| crystal | space group | theory | result |
|---|---|---|---|
| CsCeHgBr6 | P312 | r2SCAN+rVV10 | DOS-weighted average of E − E_VBM over occupied Hg 5d states -7.08 eV; bromine 4p occupation number per atom 5.5; DOS-weighted average of E − E_VBM over occupied Br 4p states -2.99 eV |
| KAuPSe2S | C2/m | r2SCAN+rVV10 | DOS-weighted average of E − E_VBM over occupied Se 4p states -2.86 eV; sulfur 3p occupation number per atom 4.7; DOS-weighted average of E − E_VBM over occupied S 3p states -2.51 eV |
| MgAl2Te3Se | P1 | r2SCAN+rVV10 | DOS-weighted average of E − E_VBM over occupied Se 4p states -2.49 eV |
| TlSrCrCl6 | P-31c | r2SCAN+U+rVV10 | DOS-weighted average of E − E_VBM over occupied Cl 3p states -2.17 eV |
| KLi2LaCl6 | R3 | r2SCAN+rVV10 | DOS-weighted average of E − E_VBM over occupied Cl 3p states -1.09 eV |
| Al4SbAs3 | P-43m | r2SCAN+rVV10 | DOS-weighted average of E − E_VBM over occupied As 4s states -10.91 eV; arsenic 4p occupation number per atom 3.9; DOS-weighted average of E − E_VBM over occupied As 4p states -2.76 eV |
| Li3PaTe4 | P2/c | r2SCAN+rVV10 | DOS-weighted average of E − E_VBM over occupied Te 5p states -1.74 eV |
| K3Sc2VSe6 | C2/m | r2SCAN+rVV10 | DOS-weighted average of E − E_VBM over occupied Se 4p states -2.14 eV |
| Cs3Sr2UTe6 | C2/m | r2SCAN+rVV10 | DOS-weighted average of E − E_VBM over occupied Te 5s states -9.56 eV; tellurium 5p occupation number per atom 4.9; DOS-weighted average of E − E_VBM over occupied Te 5p states -0.99 eV |
| Tl2AgCrI6 | R3 | r2SCAN+U+rVV10 | DOS-weighted average of E − E_VBM over occupied Cr 3d states -2.41 eV; iodine 5p occupation number per atom 5.3; DOS-weighted average of E − E_VBM over occupied I 5p states -1.84 eV |
| CdZnSi2As4 | I-4 | DFT-r2SCAN | DOS-weighted average of E − E_VBM over occupied As 4s states -10.94 eV; arsenic 4p occupation number per atom 4.0; DOS-weighted average of E − E_VBM over occupied As 4p states -2.89 eV |
| CsUTe2Cl | P21/m | r2SCAN+rVV10 | DOS-weighted average of E − E_VBM over occupied Te 5s states -10.13 eV; tellurium 5p occupation number per atom 4.5; DOS-weighted average of E − E_VBM over occupied Te 5p states -1.63 eV; chlorine 3p occupation number per atom 5.4; DOS-weighted average of E − E_VBM over occupied Cl 3p states -3.60 eV |
| In3AsSe2S | Pmn21 | r2SCAN+rVV10 | DOS-weighted average of E − E_VBM over occupied As 4p states -2.86 eV; selenium 4p occupation number per atom 4.5; DOS-weighted average of E − E_VBM over occupied Se 4p states -2.43 eV; sulfur 3p occupation number per atom 4.6; DOS-weighted average of E − E_VBM over occupied S 3p states -3.27 eV |
| K2CeI6 | R-3 | r2SCAN+rVV10 | DOS-weighted average of E − E_VBM over occupied I 5p states -1.01 eV |
| Cu2MgGeTe4 | I-42m | r2SCAN+rVV10 | DOS-weighted average of E − E_VBM over occupied Te 5s states -11.66 eV; tellurium 5p occupation number per atom 4.6; DOS-weighted average of E − E_VBM over occupied Te 5p states -3.19 eV |
| CsEuVS4 | P21/m | r2SCAN+rVV10 | DOS-weighted average of E − E_VBM over occupied V 3d states -3.69 eV; sulfur 3p occupation number per atom 4.6; DOS-weighted average of E − E_VBM over occupied S 3p states -3.27 eV |
| TlH2Br3 | C2/c | r2SCAN+rVV10 | DOS-weighted average of E − E_VBM over occupied Br 4p states -1.50 eV |
| TlPd2S3 | R-3m | DFT-r2SCAN | DOS-weighted average of E − E_VBM over occupied S 3p states -2.89 eV |
| K2USnTe4 | P2/m | r2SCAN+rVV10 | DOS-weighted average of E − E_VBM over occupied Sn 5s states -5.47 eV; tin 5p occupation number per atom 1.8; tellurium 5s occupation number per atom 1.7; DOS-weighted average of E − E_VBM over occupied Te 5s states -10.51 eV; tellurium 5p occupation number per atom 4.6; DOS-weighted average of E − E_VBM over occupied Te 5p states -1.99 eV |
| Cs2SnS14 | P21/c | r2SCAN+rVV10 | DOS-weighted average of E − E_VBM over occupied S 3p states -3.37 eV |
| K2SnCl4 | Cmmm | r2SCAN+rVV10 | DOS-weighted average of E − E_VBM over occupied Cl 3p states -2.41 eV |
| HgGeAsBr | P3m1 | r2SCAN+rVV10 | DOS-weighted average of E − E_VBM over occupied As 4s states -10.02 eV; arsenic 4p occupation number per atom 3.3; DOS-weighted average of E − E_VBM over occupied As 4p states -2.50 eV; bromine 4p occupation number per atom 5.6; DOS-weighted average of E − E_VBM over occupied Br 4p states -2.67 eV |
| CsRb2AlS3 | C2/m | r2SCAN+rVV10 | DOS-weighted average of E − E_VBM over occupied S 3p states -1.18 eV |
| CsLi2AcSb2 | P-3m1 | r2SCAN+rVV10 | DOS-weighted average of E − E_VBM over occupied Sb 5s states -8.04 eV; antimony 5p occupation number per atom 4.3; DOS-weighted average of E − E_VBM over occupied Sb 5p states -1.23 eV |
| Ba2MnAlS5 | Cmc21 | r2SCAN+rVV10 | DOS-weighted average of E − E_VBM over occupied S 3p states -2.59 eV |
| Li2MnNpS4 | P2/m | DFT-r2SCAN | DOS-weighted average of E − E_VBM over occupied S 3p states -2.83 eV |
| Ba2CaGaTe5 | Cmc21 | r2SCAN+rVV10 | DOS-weighted average of E − E_VBM over occupied Te 5s states -10.24 eV; tellurium 5p occupation number per atom 4.9; DOS-weighted average of E − E_VBM over occupied Te 5p states -1.69 eV |
| Li2Ba2USe5 | C2/m | r2SCAN+rVV10 | DOS-weighted average of E − E_VBM over occupied Se 4p states -2.41 eV |
| Cs2Rb3NpS6 | C2/m | r2SCAN+rVV10 | DOS-weighted average of E − E_VBM over occupied Np 5f states -1.15 eV; sulfur 3p occupation number per atom 4.7; DOS-weighted average of E − E_VBM over occupied S 3p states -1.34 eV |
| RbHg2PaBr6 | P21/c | r2SCAN+rVV10 | DOS-weighted average of E − E_VBM over occupied Pa 5f states -2.12 eV; bromine 4p occupation number per atom 5.2; DOS-weighted average of E − E_VBM over occupied Br 4p states -2.43 eV |
| Sn3Se2S2 | C2/m | r2SCAN+rVV10 | DOS-weighted average of E − E_VBM over occupied S 3p states -3.27 eV |
| Ba4SnTe5 | I4/mmm | r2SCAN+rVV10 | DOS-weighted average of E − E_VBM over occupied Te 5s states -9.79 eV; tellurium 5p occupation number per atom 5.2; DOS-weighted average of E − E_VBM over occupied Te 5p states -1.38 eV |